Q: What does LDA give for MoFeP(001) (Pnma) (13.3 Å film) (remark: doubtful)?
A: The work function is 4.57 eV.

Q: What does GGA-PBE give for PdNiSi2(010) (Pmc21) (5.8 Å film)?
A: The work function is 4.25 eV.